First-principles data

We ran DFT-HSE06 on the Zn_Al–Zn_Al center in AlN (charge -1, spin 1/2, about Cs symmetry, nucleus: Al with 4 N at 1.86 to 1.90 Å, 1.86 Å from the atom with the most spin, mean of 2 alike) and found that its aluminum-27 nuclear quadrupole coupling eQV_zz/h is 2.96 MHz, its η is 0.78, its Voronoi atomic spin population ρ is -0.001 electrons, its local s-channel spin population (PAW-sphere projection) is -0.003 electrons, its p contribution to the site's PAW-sphere spin magnetisation is -0.004 electrons and its d contribution to the site's PAW-sphere spin magnetisation is 0.003 electrons.